SevenNet-l3i5 (machine-learned potential) predicts that Cu2GaAlO4 (P-3m1) has a VRH shear modulus G of 64.07 GPa, a Young's modulus (Voigt–Reuss–Hill average) of 170.1 GPa, a stiffness matrix element C11 of 239.1 GPa, a stiffness matrix element C12 of 80.39 GPa, a stiffness matrix element C13 of 106.0 GPa and a stiffness matrix element C33 of 508.7 GPa.
WC gives molybdenum hemicarbide (Fd-3m) a DOS within ~0.4 eV of E_F of 0.561 states/eV per atom.
DFT (PBEsol) gives a free-standing 2D crystal of SnSb₂S₂Te₂ (under an in-plane biaxial strain of +0.5%) (remark: doubtful) a valence band maximum below the vacuum level of 4.6 eV.
DFT (PBEsol) gives Ni₃Cr (R-3m) a magnetization M of 0.2 μB per atom.